Computed values

compound & symmetry & theory & result & observed \\
\hline
Hf$_{15}$PtC$_{8}$N$_{8}$(01$\bar{1}$) & P1 & DFT-PBEsol & surface energy 2.4 J/m2 & - \\
Ba16PrSc7Mo8O48 & Fmmm & r2SCAN+U & atomic volume 14 A^3/atom & - \\
Sr$_{16}$PbY$_{7}$Bi$_{8}$O$_{48}$ & P$\bar{1}$ & r2SCANh & atomic volume 15 A^3/atom & - \\
Sc$_{2}$Ti$_{2}$O$_{7}$(111) & C2/m & DFT-r2SCAN & surface energy 1.0 J/m2 & - \\
ZrNi$_{4}$As$_{2}$ & P4$_{2}$/mnm & r2SCAN+rVV10 & atomic volume 13 A^3/atom & - \\
Y4InTe3 & Cmmm & DFT-r2SCAN & calculated density 5.94 g/cm^3; E$_{compound}$ − E$_{competing}$ phases 17 meV per atom; crystal binding energy relative to isolated atoms 4.54 eV atom⁻¹; electronic DOS g(E$_{F}$) 0.39 per eV per atom & - \\
CdIn4Sb4S & Imm2 & DFT-HSE06 & calculated min. direct gap 0.39 eV & - \\
LaAsO$_{3}$ & P2$_{1}$/m & DFT-HSE06 & calculated energy gap 4.0 eV & - \\
CdPo & F$\bar{4}$3m & r2SCAN+rVV10 & magnetic moment per atom 0.0 μB/atom & - \\
LiN$_{3}$ & C2/m & r2SCAN+rVV10 & calculated density 1.95 g/cm^3; E$_{compound}$ − E$_{competing}$ phases 51 meV per atom; crystal binding energy relative to isolated atoms 4.22 eV atom⁻¹ & density = 1.83 g/cm³ (298 K) \\
Tl2PbS2 & P-3m1 & r2SCAN+rVV10 & calculated density 7.90 g/cm^3; E$_{compound}$ − E$_{competing}$ phases 6 meV per atom; crystal binding energy relative to isolated atoms 3.31 eV atom⁻¹; electronic DOS g(E$_{F}$) 0.01 per eV per atom & - \\
FeCo$_{6}$In$_{3}$(100) & P2$_{1}$/m & RPBE & DFT (RPBE) adsorption energy for O* 0.30 eV; *CO adsorption energy ΔE from RPBE -1.32 eV; RPBE-calculated ΔE$_{ads}$(O) − ΔE$_{ads}$(CO) 1.62 eV & - \\